Simulation summary

| Crystal | Space group | Method | Shear elastic modulus [GPa] | Tensile modulus [GPa] |
|---|---|---|---|---|
| NiPt | #6 | DFT-r2SCAN | 85 | 226 |
| YMnFeO4 | P4122 | DFT-r2SCAN | 61 | 162 |
| GeMg2Tc3 | #194 | DFT-PBEsol | 56 | 150 |
| RbY3Zr2O9 | P21/m | DFT-PBEsol | 64 | 165 |
| MgIn3 | Pm-3m | r2SCAN+rVV10 | 12 | 33 |
| C2WZr | #166 | DFT-r2SCAN | 213 | 519 |
| Cu3Mg2Pt | #166 | DFT-r2SCAN | 57 | 148 |
| NaO2 | Pnnm | r2SCAN+rVV10 | 12 | 33 |
| Au2HfAl | Fm-3m | DFT-PBEsol | 23 | 66 |
| CScZr | #146 | DFT-r2SCAN | 80 | 194 |
| InNa2PdPt | #9 | r2SCAN+rVV10 | 16 | 42 |
| Cd3Cs2S4 | #72 | DFT-r2SCAN | 13 | 32 |
| ordered Ga0.25Al0.75N | #8 | r2SCAN+rVV10 | 127 | 316 |
| RuV2W | #225 | DFT-PBEsol | 126 | 327 |
| La2Pt2Y | #148 | DFT-r2SCAN | 16 | 44 |
| InPaPt2 | #38 | DFT-r2SCAN | 21 | 60 |
| ordered RbNa0.25Li0.75O | #111 | DFT-r2SCAN | 18 | 43 |
| Ca3OSb | #221 | r2SCAN+rVV10 | 38 | 95 |
| AlRe4V2W | #139 | DFT-r2SCAN | 149 | 383 |
| Nb2O11S2 | #155 | r2SCAN+rVV10 | 35 | 83 |
| CoGa5Ti | #127 | DFT-r2SCAN | 42 | 112 |
| Al4CrGa2O24SiV4 | #1 | DFT-r2SCAN | 53 | 135 |
| Ca3NiP2 | #62 | r2SCAN+rVV10 | 38 | 95 |
| GeS4Zn2 | #121 | DFT-r2SCAN | 27 | 69 |